DFT results

Task: estimate the DFT (PBEsol) result for the AsGa2P(11-20) surface in P3m1 (film 7.8 angstroms in thickness).
Answer: surface formation energy 0.66 J/m^2

Task: estimate the DFT (r2SCAN) result for a 2D slab of O2PbSn in P4mm (2-layer slab) (remark: doubtful).
Answer: ionization energy 5.75 eV

Q: What does PET-MAD-S 1.6 (machine-learned potential) give for the PbCl2-type CaF2(010) surface (film 5.3 angstroms in thickness)?
A: The surface formation energy is 0.75 J/m^2.
Measurements on CaF2 (Fm-3m) find a surface energy of 0.45 J/m² (experimental).

Q: What does PBE0@PBE give for a V_{S}^× center in SZn in Imm2 (+0.75% biaxial strain in the (110) plane, 32-atom supercell)?
A: The calculated largest spacing between adjacent energy levels near the Fermi level is 3.581 eV and the calculated highest occupied to lowest unoccupied eigenvalue gap is 3.581 eV.
When undoped SZn (β (cubic)) is measured, the band gap is 3.6 eV (direct).

Q: What does DFT (PBEsol) give for the (110) surface of SnSSe in Imma (8.0 Å film)?
A: The electron affinity is 5.13 eV.

Task: estimate the DFT (PBEsol) result for a neutral Li vacancy in LiNbF6 in R-3 (32-atom cell).
Answer: net magnetic moment of the simulation cell (spin only) 1 Bohr magnetons and largest local magnetic moment (spin contribution) 0.084 Bohr magnetons

Q: What does PET-MAD-S 1.6+D3(BJ) (machine-learned potential) give for a 2D slab of GaS in R3m (1L nanosheet)?
A: The energy of cleavage is 0.30 J/m^2.

Task: estimate the DFT (r2SCAN) result for the As2Ga3P(100) surface in Imm2 (film 5.9 angstroms in thickness).
Answer: calculated lowest direct bandgap 1.077 eV

Q: What does DFT (PBE) give for a neutral Sc vacancy in Sc2PBr3 in P4/mmm (24-atom cell)?
A: The mean radial displacement of the defect's first coordination shell (positive outward) is 0.069 Å and the maximum atomic displacement in the host lattice is 0.143 Å.

Q: What does optB88-vdW give for a neutral Li vacancy (next to 1 Br and 5 Cl) in Li4Cl3Br in C2/m (under +3% of biaxial strain in the (001) plane ({311} on the underlying cubic axes), 32-atom cell) (remark: doubtful: the moment doesn't fit the electron count, so bands are partly filled on this k-mesh)?
A: The net magnetic moment of the simulation cell (spin only) is 0.651 Bohr magnetons and the largest local magnetic moment (spin contribution) is 0.130 Bohr magnetons.

Task: estimate the DFT (PBEsol) result for the (10-10) surface of Li2HfF6 in P-31m (12.9 Å film).
Answer: ionization energy 8.79 eV

Q: What does DFT (PBEsol) give for the (11-20) surface of hcp Ag in P63/mmc (4.3 Å film)?
A: The average nearest-neighbor distance is 2.771 Å, the slab thickness between the outermost nuclei is 2.748 Å and the minimum interatomic distance is 2.748 Å.

Q: What does DFT (PBE) give for a sheet of GeSi3H (with F for the outermost H)?
A: The electron affinity is 6.40 eV.

Q: What does optB88-vdW give for the AlGa2Sb3(100) surface in Imm2 (film 8.7 angstroms in thickness)?
A: The ionization energy is 4.67 eV.

Q: What does r2SCAN+D3(BJ) give for a 2D slab of MoNbReS6 in Cm (1L nanosheet) (remark: doubtful)?
A: The average electron effective mass is 0.77 mₑ.

Q: What does DFT (r2SCAN) give for Se4SnTi in Imma?
A: The DOS near EF (about ±0.4 eV) is 0.282 states/eV per atom.

Q: What does DFT (r2SCAN) give for the C49-Si2Ti(001) surface (film 5.3 angstroms in thickness)?
A: The calculated band-gap energy is 0.00 eV.
When bulk Si2Ti (C49, Cmcm) is measured, the band gap is 0 eV (metallic, no gap).

Task: estimate the DFT (r2SCAN) result for the chalcopyrite As2MgSn(110) surface (film 6.5 angstroms in thickness).
Answer: surface formation energy 0.69 J/m^2

Q: What does DFT (PBE) give for the (100) surface of LaLuO3 in Pnma (5.9 Å film)?
A: The ionization energy is 5.06 eV.

Q: What does DFT (PBE) give for the AlSiY(110) surface in Cmcm (film 14.9 angstroms in thickness)?
A: The surface formation energy is 1.40 J/m^2.

Q: What does DFT (PBE) give for the CGe3Si3Sn(010) surface in Cm (film 5.7 angstroms in thickness)?
A: The average nearest-neighbor distance is 2.213 Å, the slab thickness between the outermost nuclei is 4.905 Å and the minimum interatomic distance is 1.815 Å.

Task: estimate the DFT-LDA result for a V_{C}^× center (site 4 of 6) in C2NbSi in P3m1 (supercell of 48 atoms).
Answer: DOS near EF (about ±0.4 eV) 0.354 states/eV per atom

Q: What does PBE+D4 give for the AsIn2Sb(100) surface in Pmn2_1 (film 9.1 angstroms in thickness)?
A: The electron affinity is 3.91 eV.

Task: estimate the LAK result for a C_{i}^× center in Mo3Te3Tl in P6_3/m (supercell of 28 atoms) (remark: doubtful).
Answer: net magnetic moment of the simulation cell (spin only) 2.096 Bohr magnetons